Compound; Space group; System; Theory; Remark; Result
β-phase Si₃N₄ (0001) surface with areal densities of 6.0 NH₂/nm² and 6.0 NH/nm²; -; band of the N-H stretch of weakly hydrogen-bonded NH2 bonded to Si (one mode per cell) at the reacting site before the step N-HfCl2(NH2)* + NH3 → N-HfCl(NH2)2* + HCl (earlier: HfCl4 binds at N-H and loses Cl as HCl, then NH3 replaces the grafted group's Cl with NH2, releasing HCl), 1.5 nm² supercell; r2SCAN+rVV10; not checked against measurements; integrated IR absorption intensity per cell, polarised along the surface normal 14 km/mol
gaseous As(OMe); -; name: methoxoarsenic; binary-encounter-Bethe (BEB) theory on Hartree-Fock orbitals with an ωB97M-V threshold; this method missed its lab check; peak total electron-impact ionisation cross-section 7.99 Å²
elementary step Pt(CO)* → CO* + Pt* on an Si-terminated PtSi(011) slab (lattice setting b < a < c) carrying 15.8 preadsorbed Si per nm²; -; 1.58 nm² surface supercell; RPBE//rev-vdW-DF2; "the surface itself rearranges; the search may have missed a lower arrangement of the layer"; "ETS − EIS, with the adsorbed reactant as initial state 1.54 eV; reverse barrier height, Eb,rev, from products at infinite separation on the surface 0.56 eV"
hexagonal La2O3; P-3m1; Hf on La's site next to N on O's site, charge -2, at a 4-fold site of O, C1 but nearly Cs symmetry, atom: the defect's N, with 1 Hf, 3 La and 1 O as neighbours; r2SCAN; -; "on-site force constant along the stiffest axis (all other atoms fixed) 21.5 eV/Å²; second-largest eigenvalue of the single-atom Hessian (all other atoms frozen) 8.26 eV/Å²; on-site force constant along the softest direction (all other atoms fixed) 5.08 eV/Å²"